Computed values

## IrNaTe<sub>2</sub> (space group P6<sub>3</sub>/mmc), -1.5% equibiaxial strain in (0001)
DFT-HSE06 results
lattice constant a: 3.963 Å
lattice constant c: 15.01 Å
density: 7.649 g/cm³
mean distance to the nearest neighbour: 2.822 Å
shortest distance from Na to its first shell of neighbours: 3.319 Å
longest distance from Na to its first shell of neighbours: 3.319 Å

## MgCdZn2S3Se (space group Cm)
DFT-PBEsol results
electron effective mass: 0.16 m_e

## HfSn<sub>2</sub> (space group Cmcm), -2.25% equibiaxial strain in (001), other strain components zero
DFT-r2SCAN results
calculated band gap: 0.00 eV

## ErCoCu (space group Imma)
DFT-PBEsol results
volume: 14.9 Å³/atom